Simulation summary

Pca2_1 Hf₀.₅Zr₀.₅O₂ (011) slab in vacuum (8 cation layers), P along c, Hf and Zr ordered on alternate planes, F substituted for 3 O per 37 Å² on each face, 2 F per O removed | r²SCAN+rVV10 (remark: not checked against measurements; the k-mesh can miss a band edge) | ionisation energy EI on the P+ side 8.54 eV | ionisation energy at the polarisation's negative face 9.74 eV | EA (positive polar face) 4.64 eV | depth of the conduction band minimum below the vacuum level of the negative polar face 5.84 eV | theoretical band gap (counting any surface states) 3.90 eV